Computed values

When an ordered alloy with titanium at a site fraction x = 1/16 on the ruthenium sublattice of Ru (P63/mmc) (charge-neutral Ru15Ti cell with P-6m2 symmetry, under [0001] uniaxial tensile stress, remaining stresses zero) is calculated with PBEsol, the true stress at 12.5% tensile strain is 39.1 GPa and the true stress at 15% tensile strain is 38.3 GPa.